Simulation summary

free-standing ZrO2 slab (parent phase: monoclinic P21/c, orientation: (111), cation layers: 5), biaxially strained by +1.5%, no adsorbates by LDA on r2SCAN+rVV10 geometries (remark: not checked against measurements) -> surface energy γ (mean of both faces, relative to the equally strained crystal) 1.56 J m-2, energy difference ΔE relative to the undeformed monoclinic (P21/c) bulk crystal 528.1 meV per cation, energy of the corresponding bulk at the same strain with respect to unstrained monoclinic (P21/c) bulk 31.1 meV per cation, absolute electrostatic potential energy difference between the vacuum regions on either side of the slab 0.00 eV
free-standing HfO2 slab (parent phase: monoclinic P21/c, orientation: (100), cation layers: 6), 27 Å² surface cell, 1 HF added to each of the top and bottom faces by LDA on r2SCAN+rVV10 geometries (remark: not checked against measurements) -> surface energy γ (mean of both faces, relative to the crystal and free HF at 0 K) 0.51 J m-2, relative energy (references: bulk monoclinic P21/c and free HF, 0 K) 142.8 meV per cation, binding energy per adsorbed HF relative to the pristine film (negative for favorable binding) -2.598 eV
freestanding (110)-oriented tetragonal Hf0.5Zr0.5O2 (P42/nmc) thin film with a thickness of 6 cation layers, indexed with a = 3.6 Å, b = 3.6 Å, c = 5.2 Å, alternating Hf/Zr layers, coverage of 2 HF per 26 Å² surface cell on each side by r2SCAN on r2SCAN+rVV10 geometries (remark: not checked against measurements; it may have no barrier to the lower form; only metastable) -> surface energy γ (mean of both faces, relative to the crystal and free HF at 0 K) -1.11 J m-2, relative energy (references: bulk monoclinic P21/c and free HF, 0 K) -188.4 meV per cation, binding energy per adsorbed HF relative to the pristine film (negative for favorable binding) -2.479 eV